Calculated properties

Task: estimate the Boltzmann equation in r2SCAN, with Mg's mass set to 65.4 result for MgO$_{4}$Zn$_{3}$ (Cm, monoclinic) (temperature: 300, grain: 20, mass of: Mg, mass: 65.4).
Answer: share of the lattice thermal conductivity that is tunnelling between modes at 300 K by the Boltzmann equation in r2SCAN, with one element's mass changed 1.00 %, share of the heat-carrying phonons' scattering that is by four-phonon collisions at 300 K by the Boltzmann equation in r2SCAN, with one element's mass changed 10.0 %, free path beyond which half of the heat is carried at 300 K by the Boltzmann equation in r2SCAN, with one element's mass changed 110.3 nm, lattice thermal conductivity along a at 300 K by the Boltzmann equation in r2SCAN, with one element's mass changed 38.86 W/(m K), lattice thermal conductivity along b at 300 K by the Boltzmann equation in r2SCAN, with one element's mass changed 41.21 W/(m K) and lattice thermal conductivity along c at 300 K by the Boltzmann equation in r2SCAN, with one element's mass changed 36.98 W/(m K)

Q: What does Boltzmann equation in r2SCAN+rVV10, with Hg's mass set to 24.3 give for HgMg$_{2}$Te$_{3}$ (Imm2, orthorhombic) (temperature: 300, mass of: Hg, mass: 24.3)?
A: The share of the lattice thermal conductivity that is tunnelling between modes at 300 K by the Boltzmann equation in r2SCAN, with one element's mass changed is 3.00 %, the share of the heat-carrying phonons' scattering that is by four-phonon collisions at 300 K by the Boltzmann equation in r2SCAN, with one element's mass changed is 30.0 %, the free path beyond which half of the heat is carried at 300 K by the Boltzmann equation in r2SCAN, with one element's mass changed is 113.9 nm, the lattice thermal conductivity along a at 300 K by the Boltzmann equation in r2SCAN, with one element's mass changed is 3.66 W/(m K), the lattice thermal conductivity along b at 300 K by the Boltzmann equation in r2SCAN, with one element's mass changed is 4.52 W/(m K) and the lattice thermal conductivity along c at 300 K by the Boltzmann equation in r2SCAN, with one element's mass changed is 3.99 W/(m K).

Q: What does Boltzmann equation in r2SCAN, with U's mass set to 183.8 give for rhombohedral Lu$_{6}$O$_{12}$U (temperature: 300, grain: 20, mass of: U, mass: 183.8)?
A: The share of the lattice thermal conductivity that is tunnelling between modes at 300 K by the Boltzmann equation in r2SCAN, with one element's mass changed is 9.37 %, the share of the heat-carrying phonons' scattering that is by four-phonon collisions at 300 K by the Boltzmann equation in r2SCAN, with one element's mass changed is 19.6 %, the free path beyond which half of the heat is carried at 300 K by the Boltzmann equation in r2SCAN, with one element's mass changed is 61.7 nm, the lattice thermal conductivity along a at 300 K by the Boltzmann equation in r2SCAN, with one element's mass changed is 4.33 W/(m K), the lattice thermal conductivity along b at 300 K by the Boltzmann equation in r2SCAN, with one element's mass changed is 4.33 W/(m K) and the lattice thermal conductivity along c at 300 K by the Boltzmann equation in r2SCAN, with one element's mass changed is 5.78 W/(m K).

Task: estimate the Boltzmann equation in r2SCAN, with Si's mass set to 112.4 result for CdSiP2 (I-42d) (temperature: 300, grain: 20, mass of: Si, mass: 112.4).
Answer: share of the lattice thermal conductivity that is tunnelling between modes at 300 K by the Boltzmann equation in r2SCAN, with one element's mass changed 0.57 %, share of the heat-carrying phonons' scattering that is by four-phonon collisions at 300 K by the Boltzmann equation in r2SCAN, with one element's mass changed 11.6 %, free path beyond which half of the heat is carried at 300 K by the Boltzmann equation in r2SCAN, with one element's mass changed 340.6 nm, lattice thermal conductivity along a at 300 K by the Boltzmann equation in r2SCAN, with one element's mass changed 17.63 W/(m K), lattice thermal conductivity along b at 300 K by the Boltzmann equation in r2SCAN, with one element's mass changed 17.63 W/(m K) and lattice thermal conductivity along c at 300 K by the Boltzmann equation in r2SCAN, with one element's mass changed 17.55 W/(m K)

Q: What does Boltzmann equation in r2SCAN, with Cs's mass set to 39.1 give for CsO$_{6}$Se$_{2}$Y (Pa$\bar{3}$, cubic) (temperature: 300, mass of: Cs, mass: 39.1)?
A: The share of the lattice thermal conductivity that is tunnelling between modes at 300 K by the Boltzmann equation in r2SCAN, with one element's mass changed is 30.02 %, the share of the heat-carrying phonons' scattering that is by four-phonon collisions at 300 K by the Boltzmann equation in r2SCAN, with one element's mass changed is 16.6 %, the free path beyond which half of the heat is carried at 300 K by the Boltzmann equation in r2SCAN, with one element's mass changed is 13.2 nm, the lattice thermal conductivity along a at 300 K by the Boltzmann equation in r2SCAN, with one element's mass changed is 1.01 W/(m K), the lattice thermal conductivity along b at 300 K by the Boltzmann equation in r2SCAN, with one element's mass changed is 1.01 W/(m K) and the lattice thermal conductivity along c at 300 K by the Boltzmann equation in r2SCAN, with one element's mass changed is 1.01 W/(m K).

Q: What does Boltzmann equation in r2SCAN, with Pt's mass set to 54.9 give for pyrochlore O$_{7}$Pt$_{2}$Y$_{2}$ (temperature: 300, grain: 20, mass of: Pt, mass: 54.9)?
A: The share of the lattice thermal conductivity that is tunnelling between modes at 300 K by the Boltzmann equation in r2SCAN, with one element's mass changed is 4.06 %, the share of the heat-carrying phonons' scattering that is by four-phonon collisions at 300 K by the Boltzmann equation in r2SCAN, with one element's mass changed is 3.9 %, the free path beyond which half of the heat is carried at 300 K by the Boltzmann equation in r2SCAN, with one element's mass changed is 249.0 nm, the lattice thermal conductivity along a at 300 K by the Boltzmann equation in r2SCAN, with one element's mass changed is 17.42 W/(m K), the lattice thermal conductivity along b at 300 K by the Boltzmann equation in r2SCAN, with one element's mass changed is 17.42 W/(m K) and the lattice thermal conductivity along c at 300 K by the Boltzmann equation in r2SCAN, with one element's mass changed is 17.42 W/(m K).

Q: What does Boltzmann equation in r2SCAN, with Mg's mass set to 65.4 give for chalcopyrite As$_{2}$MgSi (temperature: 300, mass of: Mg, mass: 65.4)?
A: The share of the lattice thermal conductivity that is tunnelling between modes at 300 K by the Boltzmann equation in r2SCAN, with one element's mass changed is 1.00 %, the share of the heat-carrying phonons' scattering that is by four-phonon collisions at 300 K by the Boltzmann equation in r2SCAN, with one element's mass changed is 8.0 %, the free path beyond which half of the heat is carried at 300 K by the Boltzmann equation in r2SCAN, with one element's mass changed is 190.1 nm, the lattice thermal conductivity along a at 300 K by the Boltzmann equation in r2SCAN, with one element's mass changed is 13.60 W/(m K), the lattice thermal conductivity along b at 300 K by the Boltzmann equation in r2SCAN, with one element's mass changed is 13.60 W/(m K) and the lattice thermal conductivity along c at 300 K by the Boltzmann equation in r2SCAN, with one element's mass changed is 12.40 W/(m K).

Task: estimate the Boltzmann equation in r2SCAN, with In's mass set to 69.7 result for AsInO$_{4}$ (P2$_{1}$/c, monoclinic) (temperature: 300, mass of: In, mass: 69.7).
Answer: share of the lattice thermal conductivity that is tunnelling between modes at 300 K by the Boltzmann equation in r2SCAN, with one element's mass changed 4.60 %, share of the heat-carrying phonons' scattering that is by four-phonon collisions at 300 K by the Boltzmann equation in r2SCAN, with one element's mass changed 4.5 %, free path beyond which half of the heat is carried at 300 K by the Boltzmann equation in r2SCAN, with one element's mass changed 23.3 nm, lattice thermal conductivity along a at 300 K by the Boltzmann equation in r2SCAN, with one element's mass changed 10.13 W/(m K), lattice thermal conductivity along b at 300 K by the Boltzmann equation in r2SCAN, with one element's mass changed 10.08 W/(m K) and lattice thermal conductivity along c at 300 K by the Boltzmann equation in r2SCAN, with one element's mass changed 10.59 W/(m K)